Crystal & Functional & d(Si_ads–Mo_surf), shortest [Å] & d(H_ads–Mo_surf), shortest [Å] & Longest silicon-hydrogen bond length in the adsorbate [Å] \\
\hline
adsorbed SiH$_3$ on Mo(110) & rev-vdW-DF2 & 2.53 & 1.86 & 1.71 \\